{"compound": "(0001) surface of α-Al₂O₃, hydroxylated with 15.3 bridging OH per nm²", "system": "reaction O-H* + GeH4 → O-GeH3* + H2 (first ligand exchange), simulation cell of area 1.37 nm²", "method": "transition-state theory on rev-vdW-DF2//r2SCAN+rVV10", "remark": "r2SCAN+rVV10 missed its lab check on barriers", "base-10 logarithm of the forward reaction rate constant (s⁻¹) from the adsorbed complex at 300 °C": -6.1, "base-10 logarithm of the forward reaction rate constant (s⁻¹) from the adsorbed complex at 400 °C": -3.6}
{"compound": "AlN(10-10) passivated with one NH₂ group per top-layer Al and one H atom per top-layer N", "system": "reaction N-AlH2(NEtMe2)* + NH3 → N-AlH(NH2)(NEtMe2)* + H2 (co-reactant's ligand exchange; following N-H* + AlH3(NEtMe2) → N-AlH2(NEtMe2)* + H2; the grafted Al is bonded to one N and two NH2 of the surface), simulation cell of area 0.93 nm²", "method": "transition-state theory on rev-vdW-DF2//r2SCAN+rVV10", "remark": "r2SCAN+rVV10 missed its lab check on barriers; a ligand had already left the adsorbed group, unlike in the equation; the reference surface relaxed to a lower form; the starting fragment isn't quite the equation's", "base-10 logarithm of the forward reaction rate constant (s⁻¹) from the adsorbed complex at 300 °C": 7.1, "base-10 logarithm of the forward reaction rate constant (s⁻¹) from the adsorbed complex at 400 °C": 7.8}
{"compound": "α-cristobalite SiO₂(101) at a hydroxyl coverage of 4.9 nm⁻² (one OH per silanol Si)", "system": "reaction O-H* + O-AlMe(OiPr)* → (O)2Al(OiPr)* + CH4 (later ligand exchange; following O-H* + AlMe2(OiPr) → O-AlMe(OiPr)* + CH4; the grafted Al is bonded to one O and one OH of the surface), simulation cell of area 1.63 nm²", "method": "transition-state theory on HSE06-D3(BJ)//r2SCAN+rVV10 with a ωB97M-V cluster correction", "remark": "r2SCAN+rVV10 missed its lab check on barriers", "log₁₀(k/s⁻¹) for barrier crossing at 100 °C": 1.4, "log₁₀(k/s⁻¹) for barrier crossing at 200 °C": 3.8, "log₁₀(k/s⁻¹) for barrier crossing at 300 °C": 5.3, "log₁₀(k/s⁻¹) for barrier crossing at 400 °C": 6.4}
{"compound": "otherwise clean Si0.5Ge0.5(001)-2×1, strained to the lattice of Si (−2.0%)", "system": "reaction SnH2* → SnH* + H* (decomposition of an adsorbed fragment; the group's H moves to a surface Si atom that is two bonds from its site) bridging the two atoms of one dimer (Si and Si), 2.36 nm² cell", "method": "transition-state theory on r2SCAN+rVV10", "remark": "this method missed its lab check on barriers; may be too high, as neighbouring dimers tilt alike at a saddle; may include a dimer's change of tilt; one random arrangement of the alloy", "log10 of the rate constant in s⁻¹ at 400 °C": 9.6, "log10 of the rate constant in s⁻¹ at 600 °C": 10.4, "log10 of the rate constant in s⁻¹ at 800 °C": 10.8, "log10 of the rate constant in s⁻¹ at 1000 °C": 11.1}
{"compound": "β-Si₃N₄(0001) substrate with reactive-site densities of 6.0 NH₂/nm² and 6.0 NH/nm²", "system": "reaction N-H* + HfBr4 → N-HfBr3* + HBr (first ligand exchange), surface supercell of 1.50 nm²", "method": "transition-state theory on rev-vdW-DF2//r2SCAN+rVV10", "remark": "r2SCAN+rVV10 missed its lab check on barriers; a lower path may exist; the products lie above the transition state", "log10 of the surface reaction rate constant in s⁻¹, starting from the adsorbed state, at 300 °C": 6.5, "log10 of the surface reaction rate constant in s⁻¹, starting from the adsorbed state, at 400 °C": 7.3}
{"compound": "uncovered Rh(111) surface", "system": "reaction Pt(MeCp)Me3 → Pt(MeCp)Me2* + Me* (dissociative adsorption), surface supercell of 0.99 nm²", "method": "transition-state theory on r2SCAN+rVV10", "remark": "this method missed its lab check on barriers; a barrierless path may exist; a lower path may exist; r2SCAN+rVV10's magnetism here may be an artefact", "log10 of the surface reaction rate constant in s⁻¹, starting from the adsorbed state, at 100 °C": 5.5, "log10 of the surface reaction rate constant in s⁻¹, starting from the adsorbed state, at 200 °C": 7.0, "log10 of the surface reaction rate constant in s⁻¹, starting from the adsorbed state, at 300 °C": 8.0, "log10 of the surface reaction rate constant in s⁻¹, starting from the adsorbed state, at 400 °C": 8.7}
{"compound": "amorphous Ta₂O₅ with 4.7×10¹⁴ OH/cm²", "system": "reaction O-AlEt2* + H2O → O-AlEt(OH)* + C2H6 (co-reactant's ligand exchange; following O-H* + AlEt3 → O-AlEt2* + C2H6; the grafted Al is bonded to one O and one OH of the surface), surface supercell of 1.27 nm²", "method": "transition-state theory on HSE06-D3(BJ)//r2SCAN+rVV10", "remark": "r2SCAN+rVV10 missed its lab check on barriers; a lower path may exist; one patch of a glass that a learned potential made", "log10 of the surface reaction rate constant in s⁻¹, starting from the adsorbed state, at 300 °C": 4.5, "log10 of the surface reaction rate constant in s⁻¹, starting from the adsorbed state, at 400 °C": 5.7}
{"compound": "fluorinated wz-ZnO(10-10), 11.9 F nm⁻²", "system": "ligand transfer F* + B(NMe2)3 → NMe2* + BF(NMe2)2, which hands NMe2 to a top Zn atom (originally bonded to 4 F and 1 O), cell area 1.34 nm²", "method": "transition-state theory on rev-vdW-DF2//r2SCAN+rVV10", "remark": "r2SCAN+rVV10 missed its lab check on barriers; a structure isn't fully relaxed; its electronic state is in doubt; other bonds change too; the path was followed in a higher electronic state; the surface is metastable, as it has a lower form", "log10 of the surface reaction rate constant in s⁻¹ at 150 °C, from the adsorbed state": -1.5, "log10 of the surface reaction rate constant in s⁻¹ at 250 °C, from the adsorbed state": 1.0, "log10 of the surface reaction rate constant in s⁻¹ at 350 °C, from the adsorbed state": 2.7}
{"compound": "hydroxylated monoclinic HfO₂(001) surface with a bridging OH density of 7.6 nm⁻²", "system": "reaction O-H* + AlCl3 → O-AlCl2* + HCl (first ligand exchange), surface supercell of 1.06 nm²", "method": "transition-state theory on rev-vdW-DF2//r2SCAN+rVV10", "remark": "r2SCAN+rVV10 missed its lab check on barriers", "log10 of the surface reaction rate constant in s⁻¹, starting from the adsorbed state, at 100 °C": 2.5, "log10 of the surface reaction rate constant in s⁻¹, starting from the adsorbed state, at 200 °C": 4.6, "log10 of the surface reaction rate constant in s⁻¹, starting from the adsorbed state, at 300 °C": 6.0, "log10 of the surface reaction rate constant in s⁻¹, starting from the adsorbed state, at 400 °C": 7.0}
{"compound": "otherwise clean InP(111)A-2×2", "system": "reaction CH3* + H* → CH4(g) (recombinative desorption) at two bonded surface atoms (In-CH3 and P-H), 1.80 nm² cell", "method": "transition-state theory on RPBE//r2SCAN+rVV10", "remark": "r2SCAN+rVV10 missed its lab check on barriers; a higher saddle may lie on the way", "log10 of the rate constant in s⁻¹ at 400 °C": 0.7, "log10 of the rate constant in s⁻¹ at 550 °C": 3.0, "log10 of the rate constant in s⁻¹ at 700 °C": 4.6}
{"compound": "otherwise hydrogen-terminated Ge(001) 2x1 surface", "system": "reaction Si2H5* + H* → SiH2* + SiH4(g) (elimination from an adsorbed fragment; the group's SiH3 leaves with the other site's H, and its Si atom bonds to that site) at neighbouring atoms of two dimers in one row (Ge-Si2H5 and Ge-H), surface supercell of 2.56 nm²", "method": "transition-state theory on HSE06-D3(BJ)//r2SCAN+rVV10", "remark": "not checked against measurements; a lower path may exist", "log10 of the rate constant in s⁻¹ at 300 °C": -7.6, "log10 of the rate constant in s⁻¹ at 400 °C": -4.4, "log10 of the rate constant in s⁻¹ at 500 °C": -2.0}
{"compound": "CH₃-functionalized silicon (111) with a single Si-CH₃ bond at each outermost atom", "system": "etch step (*Si)3Si(CH3) + HF(g) + HF(g) → (*Si)3SiF + CH4(g) + HF(g) (HF replacing CH3, with a second HF as the proton's relay), in-plane cell area of 1.15 nm²", "method": "transition-state theory on r2SCAN+rVV10", "remark": "this method missed its lab check on barriers; a lower path may exist", "log10 k (k in s⁻¹, reaction from the adsorbed state, 25 °C)": -20.5, "log10 k (k in s⁻¹, reaction from the adsorbed state, 250 °C)": -7.0, "log10 k (k in s⁻¹, reaction from the adsorbed state, 600 °C)": 0.2}
{"compound": "clean InN(000-1)-(2×2) with In adatoms", "system": "reaction AlCl3(g) → AlCl2* + Cl* (dissociative adsorption; AlCl2 goes to the N rest atom and Cl to the In adatom) at an adatom and the nearest rest atom (bare In and bare N), surface supercell of 1.30 nm²", "method": "transition-state theory on RPBE//r2SCAN+rVV10", "remark": "r2SCAN+rVV10 missed its lab check on barriers; the saddle may be that of another motion", "log10 of the surface reaction rate constant in s⁻¹, starting from the adsorbed state, at 400 °C": 10.2, "log10 of the surface reaction rate constant in s⁻¹, starting from the adsorbed state, at 550 °C": 10.8, "log10 of the surface reaction rate constant in s⁻¹, starting from the adsorbed state, at 700 °C": 11.2}
{"compound": "Pt(111), with a quarter layer of O in fcc hollows (2×2)", "system": "reaction Pt(MeCp)Me3 → C9H15Pt* + H* (dissociative adsorption), 1.07 nm² cell", "method": "transition-state theory on rev-vdW-DF2//r2SCAN+rVV10", "remark": "r2SCAN+rVV10 missed its lab check on barriers; its electronic state is in doubt", "log10 of the surface reaction rate constant in s⁻¹, starting from the adsorbed state, at 100 °C": 0.1, "log10 of the surface reaction rate constant in s⁻¹, starting from the adsorbed state, at 200 °C": 2.8, "log10 of the surface reaction rate constant in s⁻¹, starting from the adsorbed state, at 300 °C": 4.5, "log10 of the surface reaction rate constant in s⁻¹, starting from the adsorbed state, at 400 °C": 5.7}
{"compound": "uncovered Co(0001) surface", "system": "reaction SiH2Cl* → SiH2* + Cl* (further dissociation; following SiH2Cl2 → SiH2Cl* + Cl*; the grafted Si is bonded to three Co of the surface), surface supercell of 0.84 nm²", "method": "transition-state theory on r2SCAN+rVV10", "remark": "not checked against measurements", "log10 of the rate constant in s⁻¹ at 100 °C": 10.3, "log10 of the rate constant in s⁻¹ at 200 °C": 10.8, "log10 of the rate constant in s⁻¹ at 300 °C": 11.1, "log10 of the rate constant in s⁻¹ at 400 °C": 11.4}
{"compound": "NH₂/OH/NH-terminated a-Si₂N₂O (1.7, 3.4 and 3.4 groups/nm², respectively)", "system": "etch step (*NH)(*O)Si(OH)2 + H2O(g) + H2O(g) → (*O)Si(OH)3 + *NH2 + H2O(g) (H2O breaking the Si-N back bond, with a second H2O as the proton's relay; once the site has reacted with 1 H2O), Si site with initial Si-O bond lengths of 1.62, 1.63 and 1.66 Å and Si-N of 1.71 Å, cleavage of the 1.71 Å bond, 1.18 nm² surface cell", "method": "transition-state theory on rev-vdW-DF2//r2SCAN+rVV10", "remark": "r2SCAN+rVV10 missed its lab check on barriers; a higher saddle may lie on the way; its edge-sharing tetrahedra may be unusually reactive; one patch of a glass that a learned potential made; one site of one small amorphous model; the products lie above the transition state; the surface is metastable, as it has a lower form", "log10 k (k in s⁻¹, reaction from the adsorbed state, 25 °C)": -20.5, "log10 k (k in s⁻¹, reaction from the adsorbed state, 250 °C)": -6.6, "log10 k (k in s⁻¹, reaction from the adsorbed state, 600 °C)": 0.7}
{"compound": "pristine bixbyite In₂O₃(111)", "system": "etch step Cl2(g) → Cl (on 1 In and 1 O) + Cl (on 2 In), with the surface's In-O parted (Cl2 breaking its Cl-Cl bond), in-plane cell area of 1.78 nm²", "method": "transition-state theory on r2SCAN+rVV10", "remark": "not checked against measurements; a barrierless path may exist; a lower path may exist", "log10 k (k in s⁻¹, reaction from the adsorbed state, 25 °C)": 10.7, "log10 k (k in s⁻¹, reaction from the adsorbed state, 250 °C)": 11.2, "log10 k (k in s⁻¹, reaction from the adsorbed state, 600 °C)": 11.4}
{"compound": "hydroxylated (0001) slab of hexagonal La₂O₃ bearing 10.0 OH per square nanometer of surface", "system": "reaction O-H* + Zr(NEtMe)4 → O-Zr(NEtMe)3* + HNEtMe (first ligand exchange), surface supercell of 1.20 nm²", "method": "transition-state theory on ωB97M-V//r2SCAN+rVV10", "remark": "r2SCAN+rVV10 missed its lab check on barriers; crowded by its periodic images", "log10 of the surface reaction rate constant in s⁻¹, starting from the adsorbed state, at 100 °C": 9.5, "log10 of the surface reaction rate constant in s⁻¹, starting from the adsorbed state, at 200 °C": 10.2, "log10 of the surface reaction rate constant in s⁻¹, starting from the adsorbed state, at 300 °C": 10.6, "log10 of the surface reaction rate constant in s⁻¹, starting from the adsorbed state, at 400 °C": 11.0}
{"compound": "hydroxylated rutile SnO₂(110) at terminal and bridging OH coverages of 4.7 and 4.7 per nm²", "system": "reaction O-H* + SnBr4 → O-SnBr3* + HBr (first ligand exchange), surface supercell of 1.29 nm²", "method": "transition-state theory on ωB97M-V//r2SCAN+rVV10", "remark": "r2SCAN+rVV10 missed its lab check on barriers; a lower path may exist; sensitive to the slab's thickness", "log10 of the surface reaction rate constant in s⁻¹, starting from the adsorbed state, at 300 °C": 3.9, "log10 of the surface reaction rate constant in s⁻¹, starting from the adsorbed state, at 400 °C": 5.2}
{"compound": "uncovered Ta(110) surface", "system": "reaction ZnEt* → Zn* + Et* (further dissociation; following ZnEt2 → ZnEt* + Et*; the grafted Zn is bonded to three Ta of the surface), surface supercell of 1.23 nm²", "method": "transition-state theory on rev-vdW-DF2//r2SCAN+rVV10", "remark": "not checked against measurements", "log10 of the rate constant in s⁻¹ at 100 °C": 7.0, "log10 of the rate constant in s⁻¹ at 200 °C": 8.1, "log10 of the rate constant in s⁻¹ at 300 °C": 8.8, "log10 of the rate constant in s⁻¹ at 400 °C": 9.3}
{"compound": "bare monoclinic WO₃(001)", "system": "reaction N2H4 → NHNH2* + H* (dissociative adsorption), surface supercell of 1.08 nm²", "method": "transition-state theory on rev-vdW-DF2//r2SCAN+rVV10", "remark": "r2SCAN+rVV10 missed its lab check on barriers; charge probably enters the slab's conduction band, so it's sensitive to the k-mesh and method", "log10 of the surface reaction rate constant in s⁻¹, starting from the adsorbed state, at 100 °C": 1.7, "log10 of the surface reaction rate constant in s⁻¹, starting from the adsorbed state, at 200 °C": 4.0, "log10 of the surface reaction rate constant in s⁻¹, starting from the adsorbed state, at 300 °C": 5.6, "log10 of the surface reaction rate constant in s⁻¹, starting from the adsorbed state, at 400 °C": 6.7}
{"compound": "(110) ZnF₂", "system": "ligand transfer F* + BBr3 → Br* + BFBr2, which hands Br to a top Zn atom (originally bonded to 5 F), cell area 1.65 nm²", "method": "transition-state theory on ωB97M-V//r2SCAN+rVV10", "remark": "r2SCAN+rVV10 missed its lab check on barriers; a higher saddle may lie on the way; a lower path may exist; the products lie above the transition state", "log10 of the surface reaction rate constant in s⁻¹ at 150 °C, from the adsorbed state": 9.4, "log10 of the surface reaction rate constant in s⁻¹ at 250 °C, from the adsorbed state": 10.2, "log10 of the surface reaction rate constant in s⁻¹ at 350 °C, from the adsorbed state": 10.7}
{"compound": "(001) SnF₄", "system": "ligand transfer F* + AlCl2(CH3) → Cl* + AlFCl(CH3), which hands Cl to a top Sn atom (originally bonded to 6 F), cell area 1.65 nm²", "method": "transition-state theory on ωB97M-V//r2SCAN+rVV10", "remark": "r2SCAN+rVV10 missed its lab check on barriers; a higher saddle may lie on the way; the products lie above the transition state", "log10 of the surface reaction rate constant in s⁻¹ at 150 °C, from the adsorbed state": 9.4, "log10 of the surface reaction rate constant in s⁻¹ at 250 °C, from the adsorbed state": 10.0, "log10 of the surface reaction rate constant in s⁻¹ at 350 °C, from the adsorbed state": 10.4}
{"compound": "(100) HfF₄", "system": "ligand transfer F* + Ti(NMe2)4 → NMe2* + TiF(NMe2)3, which hands NMe2 to a top Hf atom (originally bonded to 6 F), cell area 1.52 nm²", "method": "transition-state theory on rev-vdW-DF2//r2SCAN+rVV10", "remark": "r2SCAN+rVV10 missed its lab check on barriers; a higher saddle may lie on the way; a lower path may exist; the products lie above the transition state", "log10 of the surface reaction rate constant in s⁻¹ at 150 °C, from the adsorbed state": 11.1, "log10 of the surface reaction rate constant in s⁻¹ at 250 °C, from the adsorbed state": 11.5, "log10 of the surface reaction rate constant in s⁻¹ at 350 °C, from the adsorbed state": 11.7}
{"compound": "otherwise clean GaAs(110), strained by +1.5% in its plane", "system": "reaction H* + H* → H2(g) (recombinative desorption) at two bonded surface atoms (Ga-H and As-H), 1.39 nm² cell", "method": "transition-state theory on RPBE//r2SCAN+rVV10", "remark": "r2SCAN+rVV10 missed its lab check on barriers; a higher saddle may lie on the way", "log10 of the rate constant in s⁻¹ at 400 °C": 3.9, "log10 of the rate constant in s⁻¹ at 550 °C": 5.6, "log10 of the rate constant in s⁻¹ at 700 °C": 6.8}
{"compound": "otherwise H-covered Ge(110)", "system": "reaction F* + H* → HF(g) (recombinative desorption) at two bonded surface atoms (Ge-F and Sn-H), 1.36 nm² cell", "method": "transition-state theory on HSE06-D3(BJ)//r2SCAN+rVV10 with a CCSD(T) cluster correction", "remark": "r2SCAN+rVV10 missed its lab check on barriers", "log10 of the rate constant in s⁻¹ at 300 °C": -5.6, "log10 of the rate constant in s⁻¹ at 400 °C": -2.8, "log10 of the rate constant in s⁻¹ at 500 °C": -0.7}
{"compound": "Si₀.₇₅Ge₀.₂₅ (001) 2x1, clean, fully strained to Si, in-plane strain −1.0%", "system": "reaction Bi (adatom) + Si (top layer) → Bi (top layer) + Si (adatom) (an adatom's exchange into the top layer), surface supercell of 2.36 nm²", "method": "transition-state theory on rev-vdW-DF2//r2SCAN+rVV10", "remark": "not checked against measurements; one random arrangement of the alloy", "log10 of the rate constant in s⁻¹ at 400 °C": 5.7, "log10 of the rate constant in s⁻¹ at 600 °C": 7.4, "log10 of the rate constant in s⁻¹ at 800 °C": 8.5, "log10 of the rate constant in s⁻¹ at 1000 °C": 9.3}
{"compound": "hydroxylated monoclinic ZrO2(-111), with 4.5 bridging OH per nm²", "system": "reaction O-Ti(OiPr)3* + H2O → O-Ti(OH)(OiPr)2* + iPrOH (co-reactant's ligand exchange; following O-H* + Ti(OiPr)4 → O-Ti(OiPr)3* + iPrOH; the grafted Ti is bonded to two O of the surface), 1.33 nm² cell", "method": "transition-state theory on r2SCAN+rVV10", "remark": "this method missed its lab check on barriers; the products lie above the transition state", "base-10 logarithm of the forward reaction rate constant (s⁻¹) from the adsorbed complex at 300 °C": 6.0, "base-10 logarithm of the forward reaction rate constant (s⁻¹) from the adsorbed complex at 400 °C": 6.8}
{"compound": "GaN(10-10), with one NH2 on each top Ga and one H on each top N", "system": "reaction N-Ga(NMe2)2* + NH3 → N-Ga(NH2)(NMe2)* + HNMe2 (co-reactant's ligand exchange; following N-H* + Ga(NMe2)3 → N-Ga(NMe2)2* + HNMe2; the grafted Ga is bonded to one NH and one NH2 of the surface), 0.99 nm² cell", "method": "transition-state theory on rev-vdW-DF2//r2SCAN+rVV10", "remark": "r2SCAN+rVV10 missed its lab check on barriers; a higher saddle may lie on the way; the products lie above the transition state", "base-10 logarithm of the forward reaction rate constant (s⁻¹) from the adsorbed complex at 300 °C": 6.5, "base-10 logarithm of the forward reaction rate constant (s⁻¹) from the adsorbed complex at 400 °C": 7.4}
{"compound": "otherwise adsorbate-free InSb(110) surface", "system": "reaction Cl* + H* → HCl(g) (recombinative desorption) at two top atoms that face each other across a trough (In-Cl and Sb-H), surface supercell of 1.80 nm²", "method": "transition-state theory on rev-vdW-DF2//r2SCAN+rVV10", "remark": "r2SCAN+rVV10 missed its lab check on barriers; the products lie above the transition state", "log10 of the rate constant in s⁻¹ at 300 °C": 9.8, "log10 of the rate constant in s⁻¹ at 400 °C": 10.2, "log10 of the rate constant in s⁻¹ at 500 °C": 10.5}
{"compound": "otherwise adsorbate-free GaP(110)", "system": "reaction Ga(CH3)2* → GaCH3* + CH3* (decomposition of an adsorbed fragment; the group's CH3 moves to a surface Ga atom that is bonded to its site, and its Ga atom bonds to a surface Ga atom that is bonded to its site) at two bonded surface atoms (Ga-CH3 and P-Ga(CH3)2), simulation cell of area 1.25 nm²", "method": "transition-state theory on rev-vdW-DF2//r2SCAN+rVV10", "remark": "r2SCAN+rVV10 missed its lab check on barriers", "log₁₀(k/s⁻¹) for barrier crossing at 400 °C": 8.0, "log₁₀(k/s⁻¹) for barrier crossing at 550 °C": 8.8, "log₁₀(k/s⁻¹) for barrier crossing at 700 °C": 9.3}
{"compound": "clean InP(110) surface", "system": "reaction Te (adatom) + P (top layer) → Te (top layer) + P (adatom) (an adatom's exchange into the top layer), surface supercell of 1.47 nm²", "method": "transition-state theory on rev-vdW-DF2//r2SCAN+rVV10", "remark": "not checked against measurements", "log10 of the rate constant in s⁻¹ at 400 °C": 6.1, "log10 of the rate constant in s⁻¹ at 550 °C": 7.3, "log10 of the rate constant in s⁻¹ at 700 °C": 8.2}